## gas-phase ligand exchange MoH2Cp2 + AlI3 → MoHCp2I + AlHI2
ωB97X-D3(BJ) results
r_Mo–I (new bond in product 1): 2.78 Å
Mayer bond order of the first product's new molybdenum–iodine bond: 0.86
charge on Mo in the first product from Hirshfeld population analysis: 0.39 e
interatomic distance R(Al-H) of the newly created bond in the second product: 1.57 Å
Al-H Mayer BO (bond formed, product 2): 0.96
Hirshfeld charge at the Al center of the second product: 0.41 e